1. CdF₄Mg (100) in Cmmm, 13.9-Å-thick slab: HSE06@PBE CBM depth below vacuum 4.7 eV
2. Cl₄K₂Pt in P4/mmm, neutral K vacancy (V(K)), simulation box of 28 atoms: DFT-r2SCAN mean outward relaxation of the nearest neighbours around the defect 0.060 angstrom, maximum host-atom displacement Δr_max 0.152 angstrom
3. MgO₂Zn (11-20) in P3m1, 6.5-Å-thick slab: BLYP ionization energy 5.6 eV
4. InO₇ScSi₂ in C2, Sb-for-Si substitution (Sb(Si)), 1/6 substitution: DFT-PBEsol a 6.623 angstrom, length of lattice vector b 8.752 angstrom, c 4.760 angstrom, average of the 4 shortest interatomic distances from the doping site 2.016 angstrom, ΔV_atom/V_atom 3.510 %